Computed values

Q: What does r2SCAN meta-GGA give for AgTi4C3 (P63/mmc, #194) (substrate: Cu(111))?
A: The misfit strain for the best simple lattice match to Cu(111) is 17.6 %, the lattice mismatch strain on Cu(111) (best symmetry-preserving match) is 4.9 %, the misfit strain for the best simple symmetry-preserving match to Cu(111) is 17.6 % and the smallest commensurate supercell area on Cu(111) with at most 2% strain is 72 Å².